DFT results

formula & symmetry & functional & remark & result \\
\hline
cubic SrSe(100)/cubic Mg2Si(110) junction & - & r²SCAN+rVV10 & - & work of separation 0.868 J/m²; shortest distance across 2.84 Å; interface dipole -1.70 eV \\
β-(AlxGa1−x)2O3 (x = 0.25)/β-Al1.25In0.5Ga0.25O3 heterojunction, (−201) orientation, at the in-plane lattice constant of β-Al1.25In0.5Ga0.25O3 & - & a dielectric-dependent hybrid + SOC & - & electron barrier from the first layer into the second 0.347 eV; theoretical first layer's gap 5.28 eV; theoretical second layer's gap 5.59 eV \\
TaN(10-11) (P-62m)/orthorhombic MgSiN2(010) junction & - & r²SCAN+rVV10 & - & shortest distance across 1.82 Å; interface dipole 0.370 eV \\
dihafnium silicide (Hf2Si) & P6_222, hexagonal & r²SCAN & - & volume 18.6 Å³/atom \\
cubic CaO(100) contacted by cubic NdPt2(100) & - & r²SCAN+rVV10 with HSE06 band edges & this method failed a lab check: a barrier's change between two metals on one substrate; 4f levels left out & electron barrier 1.87 eV; hole barrier 3.45 eV \\
hexagonal Be(0001)/4H SiC(10-10) junction & - & r²SCAN+rVV10 & - & shortest distance across 1.84 Å; interface dipole 0.710 eV \\
cubic K2O(111)/trigonal Sm2O2Se(01-11) junction & - & r²SCAN+rVV10 & - & work of separation 0.253 J/m²; shortest distance across 2.81 Å; interface dipole -0.708 eV \\
Ta-terminated tungsten carbide-type TaN(0001) with a Re(0001) overlayer & - & r²SCAN+rVV10 & - & work of separation 6.16 J/m²; work of adhesion (at most twice the metal's surface energy) 6.16 J/m²; contact angle 22.9 degrees; spacing 2.35 Å \\